Computed values

Ge1 S7 Sb3 Sc1 [P3m1]
functional: B3LYP
calculated band gap: 1.6 eV

Al4 As5 Ga2 N1 [P3m1]
functional: GFN1-xTB (tight binding)
remark: doubtful: the cell is unstable against strain in DFT
elastic constant C44: 21.46 GPa
Poisson's ratio (Hill average): 0.324
Vickers hardness (empirical estimate): 4.052 GPa
longitudinal speed of sound in a polycrystal: 4.925 km/s
transverse speed of sound in a polycrystal: 2.511 km/s
elastic Debye temperature: 305.2 K

Ni1 Si2 Ti1 [P4/mmm], (010) in-plane biaxial strain of +1.5%, no out-of-plane cell relaxation
functional: PBEsol
mean distance to the nearest neighbour: 2.585 Å
shortest distance from Ni to its first shell of neighbours: 2.585 Å
longest distance from Ni to its first shell of neighbours: 2.687 Å

C4 Si1 Ta3 [P-43m]
functional: MS2
density of states within about 0.2 eV of the Fermi level: 0.530 states/eV per atom

Nb2 O6 Pb1 Sr1 [P4/mmm], in the unit cell of BaSrNb2O6
functional: PBE
density of states within about 0.2 eV of the Fermi level: 0.330 states/eV per atom

Sn4GeSeTe4 [R3m], +2.4% biaxial strain in the (0001) plane, other dimensions held
functional: PBEsol
energy relative to the unstrained cell: 10.18 meV/atom
mean in-plane stress, positive in tension: 2.288 GPa

Sr2ZrSnO6 [C2/m], +1.5% biaxial strain in the (001) plane, other dimensions held
functional: PBE
energy relative to the unstrained cell: 5.917 meV/atom
mean in-plane stress, positive in tension: 4.680 GPa

Ag1 Cu2 Ni1 [Cm]
functional: r²SCAN
remark: doubtful: it includes the strain energy of another functional's geometry
formation energy: 0.2 eV/atom